Calculated properties

Crystal; Functional; Result
Pnma titanium monosilicide (210)/P4/mbm potassium tetrafluoroaluminate (001); r2SCAN+rVV10; "shortest nearest-neighbor distance across the interface 3.43 Å; interface dipole potential 0.81 eV"
Im3̄m niobium(100)/Pnma Ba₃GeO(010); r2SCAN+rVV10; "shortest nearest-neighbor distance across the interface 1.93 Å; interface dipole potential 1.78 eV"
Im-3m Fe(111) on P63/mmc Ti2AlC(0001); r2SCAN+rVV10; shortest nearest-neighbor distance across the interface 2.39 Å
Pnma molybdenum digermanide (101)/F4̄3m niobium iron antimonide (110); r2SCAN+rVV10; "shortest nearest-neighbor distance across the interface 2.53 Å; interface dipole potential 0.75 eV"
Fd3̄m TiW(100) [bcc (100)]/P6₃mc cadmium selenide (101̄0); r2SCAN+rVV10; "shortest nearest-neighbor distance across the interface 2.53 Å; interface dipole potential -1.00 eV"
Fm3̄m neodymium monoselenide (100)/I4₁/amd tantalum borate (110); r2SCAN+rVV10; "shortest nearest-neighbor distance across the interface 2.27 Å; interface dipole potential -1.87 eV"
P6₃/mmc Pm(0001)/P31c silicon nitride (101̄0); r2SCAN+rVV10; "shortest nearest-neighbor distance across the interface 2.24 Å; interface dipole potential -2.24 eV"
Pm3̄m NbIr₃(100)/I4̄ Cu₂ZnGeTe₄(001); r2SCAN+rVV10; "shortest nearest-neighbor distance across the interface 2.49 Å; interface dipole potential 0.43 eV"
P42/mnm TaO2(100) on Aea2 Si2CN4(100); r2SCAN+rVV10; "shortest nearest-neighbor distance across the interface 1.67 Å; interface dipole potential -0.49 eV"
P6₃/mmc tantalum disulfide (0001)/Fm3̄m magnesium germanide (111); r2SCAN+rVV10; "shortest nearest-neighbor distance across the interface 2.45 Å; interface dipole potential 2.80 eV"
Cmcm SrSn(111)/P2₁/m zirconium triselenide (001); r2SCAN+rVV10; "shortest nearest-neighbor distance across the interface 2.78 Å; interface dipole potential -1.45 eV"
F-43m SiC(110) on R-3m B6As(10-11); r2SCAN+rVV10; "shortest nearest-neighbor distance across the interface 1.69 Å; interface dipole potential -0.51 eV"